Calculated properties

- Al2ZnSc3 [#123]: r2SCAN+rVV10 formation energy -0.48 eV per atom
- FeCoPt [Imm2], (100) surface, 6.6 Å film: PBEsol total magnetic moment per atom 1.68 μ_B/atom
- SiGe [Pnnm]: HSE06 formation energy 0.01 eV per atom
- MoTi3N2 [#12]: PET-MAD-S 1.6 (machine-learned potential) V/N 12.3 Å3/atom
- CdK2GeSe4 [#121]: HISS calculated band-gap energy 3.15 eV
- CoMnV6 [#123], Ni dopant on a Co site, 1 in every 4 substituted: HSE06 ΔE_sub -0.14 eV
- Hg2Cs2Br2I3Cl [#6]: SevenNet-0 (machine-learned potential) (remark: doubtful: it relaxed to a cell whose proportions differ from the given one's by over 8%) maximum phonon frequency at Γ (simulation cell) 216.6 1/cm
- Nb2Ni9Cu [P4/mmm], Au substituting for Cu, 1 in 4: LDA electronic density of states near the Fermi level (within about 0.4 eV) 0.625 states/eV per atom